First-principles data

crystal	space group	system	theory	remark	result
rutile SnO₂	-	As_O, defect charge +3, off-center As resembling an interstitial next to a vacancy, scattering by free carriers excluded, 1e20 defects per cm³, mean over crystal directions	r2SCAN + T-matrix and Boltzmann transport	this method missed its lab check on dopants that give free carriers	phonon thermal conductivity at 300 K with the defect's mass mismatch but unchanged force constants 42.4 W m-1 K-1
reaction Rh(C2H4)2(Cp)* → Rh(C2H4)(Cp)* + C2H4* on Rh(111)	-	-	harmonic transition-state theory on r2SCAN+rVV10//rev-vdW-DF2	the same calculation in rev-vdW-DF2 missed its lab check on barriers; an adsorbate's ring lies on the surface, and has nearly left its metal; a lower path, on which other bonds change too, may exist; the slab's lower magnetic state isn't used	log10(k_rev/s⁻¹) at 300 °C, per site at unit coverages -16.8
Nb on W's site beside C on Se's site in free-standing monolayer 2H-WSe2	-	-	HSE06	such sites, shapes and spins missed their lab check	net magnetic moment from spin at q = +1 0.0 μ_B; distance from Nb to the nearest C atom, charge state q = +1 2.23 Å; net Bader charge of Nb in the +1 charge state 1.59 e; distance from C to the nearest W atom, charge state q = +1 1.97 Å; net Bader charge of C in the +1 charge state -1.11 e; net magnetic moment from spin at q = 0 1 μ_B
Ti in fcc Cu (at the Σ5 (001) twist GB)	-	solute coverage of 1.56 nm⁻²	GGA-PBEsol	the same calculation in r2SCAN missed its lab check	minimum segregation energy over all sites, relative to the most stable bulk Cu site (negative if bound) -0.29 eV
0.5 ML O(3-fold hollow)/W(110)-(2×1)	-	F atom (in F5Mo; bonded to Mo, and to W of the surface; one of 2 alike) of reacted MoF6 (split into F5Mo (on O and W) and F (on W)), coverage = 0.88/nm2	PBEsol ΔSCF on r2SCAN+rVV10 geometries	not checked against measurements; other products may be lower	F 1s binding energy shift relative to F bonded to Mo in gas-phase MoF₆ (work function of the adsorbate-free surface added) -3.32 eV
a-SiO₂ (4.1 OH/nm²)	-	band of the bend of OH bonded to Si (mixed with the motion of the slab's own bonds; the lower in wavenumber of 2 such; one mode per cell) at the reacting site before the step O-H* + Si2Cl6 → O-Si(SiCl3)Cl2* + HCl (SiCl3 = trichlorosilyl), slab model with a cell area of 1.5 nm²	GGA-PBEsol	not checked against measurements; one small patch, and a learned potential made the glass; less sure, as it couples to atoms that were held	surface-normal component of the infrared intensity per cell 21 km/mol
glassy SiO_x at x = 1.5 (Si₄₄O₆₆ structural model)	-	one He atom, lowest-energy site in one cell, centered 3.02 Å from the nearest atom of the pristine glass, shortest contact He–O 3.03 Å	r2SCAN+rVV10	not checked against measurements; the glass is a bond-switching model	energy of solution from the gas phase (negative if energetically favourable) -0.05 eV; ΔZPE of dissolution 0.02 eV
corundum (Al₂O₃)	-	C_O-C_O associate, charge 0, spin 1, about C1 symmetry, nucleus: Al with 3 O at 1.77 to 1.83 Å and 2 C at 1.94 to 1.98 Å, 1.94 Å from the atom with the most spin	r2SCAN on HSE06 geometries	-	e²qQ/h of ²⁷Al -10.0 MHz; site spin magnetisation (Voronoi-cell integration) 0.096 electrons
ZnSnO₃ (amorphous)	-	reaction Zn-O + NH3 → Zn-NH2 + H-O of one molecule with one Zn-O bond, at one 2.01 Å bond picked for a low transition state, with the attacked Zn bonded to 4 O, and the leaving O to 2 Sn and 1 Zn at angles of 98° and 132° to the bond, at the transition state	r2SCAN+rVV10	a learned potential made the glass; other bonds change too; a higher saddle may lie on the way	partial charge of the attacked zinc from Bader analysis 1.29 e; Bader charge of the leaving oxygen -1.31 e; Bader charge of the molecule-derived N -1.39 e; net Bader charge on the transferring H 0.61 e
vapor-phase exchange reaction [Ir(hfac)(CO)₂] + Al(CH₃)₃ → Ir(CH₃)(CO)₂ + [Al(hfac)(CH₃)₂]	-	hfac: hexafluoroacetylacetonate	ωB97X-D3(BJ)	-	change in entropy from reactants to products at 298 K and 1 bar 12.9 J/(mol K); zero-point energy correction to the reaction enthalpy 0.1 kJ/mol
CH₂OH adsorbed on the Mo(110) surface with 2.3 preadsorbed EtCp ligands per nm²	-	periodic surface cell of 1.75 square nanometres	rev-vdW-DF2	-	net Bader charge of the adsorbate -0.56 e; adsorption-induced work function change -0.01 eV; harmonic ν_max of the adsorbate 3546 cm⁻¹
the aqueous oxidation of the Ge-H bond of Ge(GeH3)(SiH3)2-H (a cluster model of SiGe) by HO2⁻	-	3 further explicit waters, etchant at 1 mol/L, one-step oxidation	r2SCAN-D4/SMD//B3LYP-D4	this method missed its lab check; the change with temperature is unreliable; ωB97M-V's barriers for Ge and SiGe are far above those from measured etch rates	log10(k_Eyring/s⁻¹) per bond at 80 °C with 1 mol/L etchant 0.5
the reaction Al(CH3)3* → Al(CH3)2* + CH3* on Al/Co-terminated CoAl(110) precovered with 6.6 CH3 per nm²	-	0.91 nm² cell	rev-vdW-DF2	this method missed its lab check on clean surfaces' barriers; the layer rearranges into a higher form than its reference, and a lower one may exist; only an estimate, as no saddle converged; DFT didn't follow the whole path	activation barrier relative to the adsorbed reactant 1.70 eV; transition-state level on the energy profile, with the gas-phase reactant as zero 1.16 eV
interstitial O near the interface of HfO₂/SiO₂ on Si(110)	-	1.6 Å into the amorphous HfO2 from interface 3, the second interface of SiO2 with HfO2, bonded to 2 Hf + 1 O at charge 0, bonded to 3 Hf at charge -2	HSE06	one site in one model; the defect moves or rebonds away from this site	M_tot (spin) for charge state -2 0.00 μ_B; nearest-neighbor distance of the O atom, to Hf, charge state -2 2.033 Å; IAO partial charge on O (charge state -2) -0.77 e
a-InGaZnO (In:Ga:Zn = 1:1:2)	-	Ga atom (bonded to 4 O; 3.25 Å from the defect) at an O vacancy holding one H (charge +1; as H on metal; the missing O was bonded to 2 In and 2 Zn; nearest metals Zn at 1.7 Å, In at 2.2 Å, In at 2.5 Å, Zn at 2.7 Å and Ga at 3.2 Å)	HSE06 on r2SCAN geometries	such values missed their lab check; a learned potential made the glass	quadrupole interaction constant C_Q of the ⁷¹Ga nucleus 15.5 MHz
ZrB₂	P6/mmm	O trapped at a vacancy of Zr, O neighboring 2 B, incl. Zr vacancy formation, μ_O from H₂O with H₂ as product, μ_Zr from pure Zr	PBEsol on rescaled r2SCAN geometries	not checked against measurements	solution energy without ZPE correction 7.79 eV; solution energy E_sol with r²SCAN ZPE 7.59 eV